Calculated properties

When Au4Zn2AlSn [R-3m] is calculated with DFT-r2SCAN, the bulk resistivity times mean free path along the axis where the product is largest is 9.74 ×10⁻¹⁶ Ω m².
When Sc5Te [Cm] is calculated with DFT-r2SCAN (remark: metallic, and in good metals electrons carry most of the heat), the K/μ is 2.07, the speed of sound (longitudinal) is 4.89 km/s, the transverse wave speed c_T is 2.65 km/s, the Debye-averaged speed of sound is 2.96 km/s, the Θ_D is 305 K and the κ_ph,min is 0.68 W m-1 K-1.